| compound | space group | case | method | remark | result |
|---|---|---|---|---|---|
| TaSi2 | P6222 | H trapped at a vacancy of Si, H next to 2 Ta and 2 Si | DFT (r2SCAN) | - | Bader charge of H -0.40 e; Bader volume of H 5.2 Å³ |
| gallium arsenide (GaAs) | No. 216 | (110) cleavage through a layer of interstitial H, hydrogen at 4.4 atoms/nm² or 1 per planar primitive cell, neutral supercell, cleavage through a 2.00 Å gap between atomic planes exposing Ga and As on both sides, H on the relaxed post-cleave surface | DFT (r2SCAN) | - | Bader charge of H -0.32 e; shortest H-Ga distance 1.548 Å; height of H above the outermost host atom 1.24 Å; magnetic moment of H 0.00 μB |
| O vacancy capturing one H in amorphous Sn-Zn-O (Sn:Zn = 1:1) | - | H attached to both Sn (1.76 Å) and Zn (2.11 Å), 2.47 Å from the closest O, charge state q = 0 | DFT (r2SCAN) | a learned potential made the glass | Bader charge of H -0.40 e |
| silicon carbide (SiC) | No. 186 | interstitial H at the (4,1) stacking fault on the (0001) plane, 4H polytype, Zhdanov stacking sequence running towards the silicon face, in the +1 charge state | r²SCAN (VASP) | - | Bader charge of H (on the lowest site near the fault's middle) -0.1 e; shortest H-C distance (on the lowest site near the fault's middle) 1.114 Å |
| O vacancy capturing one H in amorphous In-Ti-O (In:Ti = 5:1) | - | In–H–In bridge in charge state 0, bonds of 1.85 and 1.93 Å, min. H···O separation 2.61 Å | DFT (r2SCAN) | a learned potential made the glass | Bader charge of H -0.47 e |
| gallium nitride (GaN) | No. 186 | (10-10) cleavage through a layer of interstitial H, wurtzite, H coverage 12.09 nm⁻² (2 per primitive surface cell), charge-neutral cell, cleaved between planes 1.84 Å apart, Ga and N outermost on both faces, H introduced before cleavage | DFT (r2SCAN) | the guests' form in the crystal is probably only metastable | Bader charge of H (the lower of its 2 distinct values) 0.35 e; Bader charge of H (the higher of its 2 distinct values) 0.36 e; shortest H-N distance (the lower of its 2 distinct values) 1.015 Å; shortest H-N distance (the higher of its 2 distinct values) 1.027 Å; expansion normal to the sheet 1.01 Å |